Calculated properties

HfMoPt4 (Pmmm)
functional: HISS
calculated energy gap: 0.00 eV